[DFT (PBEsol)] stannite Cu2HgGeS4, molybdenum dopant on a mercury site, 1 out of 4 (remark: doubtful: the moment doesn't fit the electron count, so bands are partly filled on this k-mesh): theoretical gap between filled and empty levels = 0.000 eV
[r2SCAN meta-GGA] Ba2Ti13O22 in Cmce, fluorine dopant on an oxygen site (site 5 of 7), 1 out of 44: theoretical gap between filled and empty levels = 0.000 eV
[HSE06 hybrid DFT] Sr3Al2Ge4 in C2/m: theoretical gap between filled and empty levels = 0.000 eV
[rVV10] ordered GaTe0.375Se0.625 in Cm, neutral selenium monovacancy (site 3 of 5), 32 atoms per supercell: theoretical gap between filled and empty levels = 0.130 eV
[HSE06 hybrid DFT] In2Ga3As3Sb2 in Cm: theoretical gap between filled and empty levels = 0.191 eV
[DFT-LDA] GeSi5 in C2, neutral silicon monovacancy (site 5 of 6), 48 atoms per supercell: theoretical gap between filled and empty levels = 0.000 eV
[HSE06 hybrid DFT] Ba3Mn2WO9 in P-3m1, neutral manganese monovacancy, 30 atoms per supercell: theoretical gap between filled and empty levels = 0.897 eV, net spin moment of the cell = 9 μB, largest spin moment on one atom = 2.837 μB
[DD-RSH-CAM] LiNbFeSn in F-43m, cobalt dopant on an iron site, 1 out of 8 (remark: doubtful: the moment doesn't fit the electron count, so bands are partly filled on this k-mesh): theoretical gap between filled and empty levels = 0.000 eV, net spin moment of the cell = 5.501 μB, largest spin moment on one atom = 3.230 μB
[DFT (PBEsol)] Cr2CoGaO6 in R3: theoretical gap between filled and empty levels = 0.654 eV
[DFT (PBEsol)] ZrSiO4 in I41/amd, Cr substituting for Zr, 1 in 6: theoretical gap between filled and empty levels = 0.089 eV
[DFT (PBEsol)] Ba3Rh2BiO9 in P-3m1, neutral barium monovacancy (site 2 of 2), 30 atoms per supercell (remark: doubtful: the moment doesn't fit the electron count, so bands are partly filled on this k-mesh): theoretical gap between filled and empty levels = 0.000 eV
[SCAN+rVV10] Ga3Al3B2P8 in R3m, selenium dopant on a phosphorus site (site 1 of 8), 1 out of 24: theoretical gap between filled and empty levels = 0.000 eV